DFT results

Compound	Symmetry	Case	Method	Remark	Result
L10 PtMn	-	-	HSE	doubtful: the run may have ended in a false, metastable or unconverged electronic or spin state	density of states within about 0.4 eV of the Fermi level 0.283 states/eV per atom
CsLiTeCl6	P312, No. 149	-	AM05	-	formation energy -1.20 eV/atom
CuO	P42/mmc	Pd substituting for Cu, 5% Pd	BEEF-vdW	-	density of states within about 0.4 eV of the Fermi level 0.567 states/eV per atom
BaLa2O2	I4/mmm, No. 139	(101) facet, 4.1 Å thin film	WC	-	surface energy 0.73 J/m2
MnFe6Al5	Cmmm, No. 65	(010) facet, 12.0 Å thin film	GGA-PBEsol	-	magnetic moment 0.55 μB/atom
Ca2Ir3PtSi4	C222, No. 21	substitutional gallium impurity at the silicon site (Ga(Si)) (site 2 of 3), 1 out of 12	GGA-PBEsol	-	density of states within about 0.4 eV of the Fermi level 0.463 states/eV per atom
Fe14ZnGe	Cmmm, No. 65	neutral iron vacancy (V(Fe)) (site 6 of 6), 32-atom cell, chemical potentials of the pure elements	vdW-DF-C09	doubtful: it includes the strain energy of another functional's geometry	formation energy 2.34 eV
ordered Zr0.25Ti0.75Ge0.75Si1.25	P2, No. 3	substitutional aluminum impurity at the germanium site (Al(Ge)) (next to 2 Ge, 7 Si, 3 Ti and 2 Zr), 1 out of 9	GGA-PBEsol	-	substitution energy 0.44 eV
NbMoN	P3m1, No. 156	(11-20) facet, 7.7 Å thin film	MACE-MPA-0 (machine-learned potential)	-	surface energy 2.11 J/m2
CsTlZn2Sb2	P-3m1, No. 164	neutral zinc on the antimony site (Zn(Sb)), 24-atom simulation cell	GGA-PBEsol	doubtful	net spin moment of the cell 0.444 μB; largest spin moment on one atom 0.042 μB
TiMo8	I4/mmm, No. 139	(100) facet, 9.4 Å thin film	r²SCAN+SOC	-	density of states within about 0.2 eV of the Fermi level 0.751 states/eV per atom
Sc2NO	C2/c, No. 15	(110) facet, 9.5 Å thin film	HSE	-	computed band gap 0.00 eV
Ni3Cu2	R-3m, No. 166	(10-11) facet, 8.5 Å thin film	r²SCAN	-	density of states within about 0.2 eV of the Fermi level 0.837 states/eV per atom; spin polarisation near the Fermi level -63.04 %; largest spin moment on one atom 0.902 μB
FePdNi2Pt	P1, No. 1	-	GGA-PBEsol	-	formation energy -0.08 eV/atom
PdTl2Br2Cl4	I4/mmm, No. 139	(100) facet, 10.4 Å thin film	HSE	-	ionization potential 7.66 eV
Ca3STe2	P-3m1, No. 164	(11-20) facet, 6.4 Å thin film	HSE	-	electron affinity 2.60 eV